DFT results

With GGA-PBEsol, we obtain for the (010) surface of Sr2ScNbO6 (P21/c) (5.7 Å film) an electron affinity of 1.71 eV.